Simulation summary

Within DFT (LDA), TiTaCN (No. 160) is found to have a density of electronic states g(E) within roughly 0.2 eV on either side of the Fermi level of 0.322 states/eV per atom and an average electron speed at the Fermi level of 6.923 10⁵ m/s. PtPd3GeSi3 (No. 6) was studied in DFT (PBEsol), where its density of electronic states g(E) within roughly 0.2 eV on either side of the Fermi level equals 0.277 states/eV per atom.